Simulation summary

Mg3Au, (0001) thin film, about 13 Å thick, with Ag for the outermost Mg; DFT-PBEsol; work function 4.12 eV